Calculated properties

a collision-limit estimate on PBE0-D3(BJ) gives the gas-phase reaction BMe2Cl → BMeCl + Me (remark: not checked against measurements) a log10 of an upper bound on the high-pressure rate constant in s⁻¹ (200 °C) of -28.2, a log10 of an upper bound on the high-pressure rate constant in s⁻¹ (300 °C) of -20.0 and a log10 of an upper bound on the high-pressure rate constant in s⁻¹ (400 °C) of -14.2.
a collision-limit estimate on ωB97M-V//PBE0-D3(BJ) predicts that the gas-phase reaction Mo(vtms)(CO)5 → Mo(CO)5 + SiMe3(vinyl) (vtms: vinyltrimethylsilane) (remark: not checked against measurements) has a log10 of an upper bound on the high-pressure rate constant in s⁻¹ (200 °C) of 6.0, a log10 of an upper bound on the high-pressure rate constant in s⁻¹ (300 °C) of 8.4 and a log10 of an upper bound on the high-pressure rate constant in s⁻¹ (400 °C) of 10.1.